1. rhombohedral CrTi$_3$S$_6$(10$\bar{1}$0) (space group R$\bar{3}$), outermost layer CrTi$_3$S$_6$, subsurface CrTi$_3$S$_6$: r2SCAN shift of the outer Cr atoms toward the vacuum, relative to the slab midplane -0.31 Å, shift of the outer Ti atoms toward the vacuum, relative to the slab midplane -0.43 Å
2. orthorhombic Bi$_3$GaO$_6$(110) (space group Cmc2$_1$), outermost layer O, subsurface Bi, O and Ga: r2SCAN shift of the outer O atoms toward the vacuum, relative to the slab midplane -0.28 Å
3. monoclinic Tm$_2$OS$_2$(100) (space group P2$_1$/c), outermost layer S, subsurface Tm: r2SCAN shift of the outer S atoms toward the vacuum, relative to the slab midplane -0.07 Å
4. monoclinic Ni$_2$Co$_3$O$_8$(100) (space group C2/m), outermost layer Ni, subsurface 2 O: r2SCAN shift of the outer Ni atoms toward the vacuum, relative to the slab midplane -0.40 Å
5. alpha-Sr$_2$GeN$_2$(001), outermost layer Sr$_2$GeN$_2$, subsurface Sr$_2$GeN$_2$: r2SCAN shift of the outer Sr atoms toward the vacuum, relative to the slab midplane -0.01 Å, shift of the outer Ge atoms toward the vacuum, relative to the slab midplane 0.07 Å, shift of the outer N atoms toward the vacuum, relative to the slab midplane -0.11 Å
6. antifluorite Na$_2$Te(111), outermost layer Na, subsurface Te: r2SCAN+rVV10 shift of the outer Na atoms toward the vacuum, relative to the slab midplane -0.13 Å
7. monoclinic MnFeSi$_2$O$_6$(001) (space group C2/c), outermost layer O, subsurface O and O: r2SCAN+U shift of the outer O atoms toward the vacuum, relative to the slab midplane -0.51 Å
8. monoclinic Y$_2$IrSi$_2$(010) (space group C2/m), outermost layer Y$_2$IrSi$_2$, subsurface Y$_2$IrSi$_2$: r2SCAN shift of the outer Y atoms toward the vacuum, relative to the slab midplane -0.01 Å, shift of the outer Ir atoms toward the vacuum, relative to the slab midplane -0.23 Å, shift of the outer Si atoms toward the vacuum, relative to the slab midplane 0.05 Å
9. orthorhombic SrAu$_2$SiTe$_4$(001) (space group I222), outermost layer 2 Te, subsurface SrAu$_2$Si: r2SCAN+rVV10 shift of the outer Te atoms toward the vacuum, relative to the slab midplane 0.03 Å
10. monoclinic MgTi$_5$O$_{10}$(101) (space group P2$_1$/m), outermost layer 4 O, subsurface MgTiO$_2$: r2SCAN shift of the outer O atoms toward the vacuum, relative to the slab midplane -0.10 Å
11. Mg5Pd6Si (space group Cmmm), (001) surface, ending in half a plane of Mg over 3 Pd: r2SCAN shift of the outer Mg atoms toward the vacuum, relative to the slab midplane -0.16 Å
12. orthorhombic Sc$_4$BiS$_2$(001) (space group Cmcm), outermost layer a half layer of ScBi, subsurface Sc: r2SCAN shift of the outer Sc atoms toward the vacuum, relative to the slab midplane -0.10 Å, shift of the outer Bi atoms toward the vacuum, relative to the slab midplane -0.13 Å
13. monoclinic K$_3$BS$_3$(100) (space group P2$_1$/c), outermost layer K, subsurface S: r2SCAN+rVV10 shift of the outer K atoms toward the vacuum, relative to the slab midplane 0.13 Å
14. triclinic BiNiO$_3$($\bar{1}$12), outermost layer a half layer of O, subsurface a half layer of O, 2 O and O: r2SCAN+U shift of the outer O atoms toward the vacuum, relative to the slab midplane -0.24 Å
15. MgCu2-type SrAl2 (space group Fd-3m), (100) surface, ending in half a plane of Al over Sr: r2SCAN shift of the outer Al atoms toward the vacuum, relative to the slab midplane -0.36 Å
16. monoclinic BaBi$_2$B$_4$O$_{10}$(001) (space group P2$_1$/c), outermost layer O, subsurface BO$_3$, BiO, BaBi, O, B, 2 B, O, O, 2 O, 2 O, O, O, 2 B, B, O and BaBi$_2$O: r2SCAN shift of the outer O atoms toward the vacuum, relative to the slab midplane 0.04 Å
17. tetragonal Ca$_3$Mn$_2$O$_6$(103) (space group I4/mmm), outermost layer Ca, subsurface 2 O: r2SCAN+U shift of the outer Ca atoms toward the vacuum, relative to the slab midplane -0.42 Å
18. tetragonal ordered Hf$_{0.5}$Ti$_{0.5}$N(100) (space group P4/mmm), outermost layer a half layer of HfN, subsurface TiN: r2SCAN shift of the outer Hf atoms toward the vacuum, relative to the slab midplane -0.18 Å, shift of the outer N atoms toward the vacuum, relative to the slab midplane -0.09 Å
19. tetragonal CaGeN$_2$(101) (space group I$\bar{4}$2d), outermost layer a half layer of N, subsurface Ca: r2SCAN shift of the outer N atoms toward the vacuum, relative to the slab midplane -0.04 Å
20. rhombohedral Ca$_4$ZnSn$_2$(0001) (space group R$\bar{3}$m), outermost layer Ca, subsurface Sn: r2SCAN shift of the outer Ca atoms toward the vacuum, relative to the slab midplane -0.10 Å
21. GdTa3O9 (space group P21/m), (10-1) surface, ending in 2 O over Gd and O: r2SCAN shift of the outer O atoms toward the vacuum, relative to the slab midplane -0.02 Å
22. K3SmAs2S8 (space group C2/c), (11-1) surface, ending in half a plane of K over half a plane of K, half a plane of K and 3 S: r2SCAN+rVV10 shift of the outer K atoms toward the vacuum, relative to the slab midplane -0.27 Å
23. 6H-A phase of Ba$_3$NiSb$_2$O$_9$(0001), outermost layer a half layer of Ni, subsurface BaO$_3$: r2SCAN+U shift of the outer Ni atoms toward the vacuum, relative to the slab midplane -0.61 Å
24. monoclinic SrCa$_2$YS$_4$(001) (space group P2/m), outermost layer a half layer of SrCa, subsurface 2 S: r2SCAN shift of the outer Sr atoms toward the vacuum, relative to the slab midplane 0.04 Å, shift of the outer Ca atoms toward the vacuum, relative to the slab midplane -0.31 Å
25. orthorhombic CoCrO$_4$(110) (space group Cmcm), outermost layer O, subsurface Cr and 2 O: r2SCAN+U shift of the outer O atoms toward the vacuum, relative to the slab midplane -0.13 Å
26. LaMnSbO (space group P4/nmm), (101) surface, ending in La over MnO: r2SCAN shift of the outer La atoms toward the vacuum, relative to the slab midplane -0.31 Å
27. betaII-Li$_2$FeSiO$_4$(120), outermost layer Li, subsurface FeO, a half layer of O and LiO: r2SCAN+U shift of the outer Li atoms toward the vacuum, relative to the slab midplane -0.11 Å
28. orthorhombic Y$_3$Pd$_5$(110) (space group Cmcm), outermost layer Pd, subsurface Pd and 2 Y: r2SCAN shift of the outer Pd atoms toward the vacuum, relative to the slab midplane -0.27 Å
29. orthorhombic La$_4$O$_4$Se$_3$(100) (space group Amm2), outermost layer a half layer of LaOSe, subsurface LaO: r2SCAN shift of the outer La atoms toward the vacuum, relative to the slab midplane -0.38 Å, shift of the outer O atoms toward the vacuum, relative to the slab midplane -0.33 Å, shift of the outer Se atoms toward the vacuum, relative to the slab midplane -0.06 Å
30. (001) Sr2MnWO6 surface (space group P21/c, monoclinic), terminated by half a plane of Sr, with O beneath: r2SCAN+U shift of the outer Sr atoms toward the vacuum, relative to the slab midplane -0.42 Å
31. cubic V$_3$Al$_2$C(100) (space group P4$_1$32), outermost layer a half layer of VC, subsurface Al: r2SCAN shift of the outer V atoms toward the vacuum, relative to the slab midplane -0.28 Å, shift of the outer C atoms toward the vacuum, relative to the slab midplane -0.74 Å
32. orthorhombic Sr$_2$NbO$_3$N(100) (space group Cmcm), outermost layer O, subsurface Sr: r2SCAN shift of the outer O atoms toward the vacuum, relative to the slab midplane -0.03 Å